zinc blende SiGe (F-43m), +1% strain along the [110] axis, no transverse cell relaxation by PBEsol -> calculated band gap 0.41 eV [experimental value: Si0.5Ge0.5 (alloy, amorphous): optical gap 1.45 eV (film, hydrogenated a-Si,Ge:H, about 50 at.% Ge, glow discharge, Tauc plot)]